DFT results

crystal  symmetry  case  theory  result
Zr3Zn3O  Fd-3m  -  Meep, on r2SCAN  dense L/S contrast of the mask 92.0 %; mask-induced best-focus difference between two pitches 11.2 nm
Ca3Si3O8(OH)2  P-1  -  HSE06  calculated direct band gap 6.76 eV
ScInTe3  R3m  temperature: 300, mass of: Sc, mass: 114.8  Boltzmann equation in PET-MAD, on a structure that the potential relaxed and DFT didn't, with Sc's mass set to 114.8  relative coherence contribution to the lattice thermal conductivity at 300 K (BTE, machine-learned potential, mass of one element modified) 1.11 %; 4ph share of the total scattering rate of heat-carrying phonons at 300 K (phonon BTE with an ML potential, mass substitution on one element) 8.9 %; phonon mean free path at 50% cumulative lattice thermal conductivity at 300 K (BTE, machine-learning potential, one element's mass changed) 41.7 nm; a-axis lattice thermal conductivity at 300 K (BTE, machine-learned potential, atomic mass of one element modified) 4.64 W m-1 K-1; κ_ph,b (300 K, BTE with an ML potential, modified mass for one atomic species) 4.64 W m-1 K-1; lattice thermal conductivity along the c axis at 300 K (BTE, machine-learning potential) with the atomic mass of one element changed 1.08 W m-1 K-1
MgGa2SiN4  Pmn21  temperature: 300, grain: 20  r²SCAN  maximum directional lattice thermal conductivity at 300 K from the Boltzmann transport equation with r2SCAN 80.57 W m-1 K-1; direction-averaged phonon thermal conductivity of the isotopically pure crystal at 300 K from the Boltzmann transport equation with r2SCAN 80.05 W m-1 K-1; four-phonon (4ph) share of scattering among the phonons responsible for heat transport at 300 K from the Peierls–Boltzmann equation in r2SCAN 2.0 %; phonon mean free path at 50% cumulative lattice thermal conductivity at 300 K (BTE, r2SCAN) 450.8 nm; r2SCAN phonon thermal conductivity in the a direction at 300 K from Boltzmann transport theory 80.57 W m-1 K-1; component of the lattice thermal conductivity tensor along b at 300 K (DFT-r2SCAN, BTE) 71.41 W m-1 K-1